Calculated properties

- 2H-WSe2 (P63/mmc), O-Ta pair (O_Se–Ta_W), 2H phase, experimental lattice parameters, -1 charge state, Cs symmetry: PBEsol average distance between the defect O atom and 2 neighboring W atoms 2.064 Å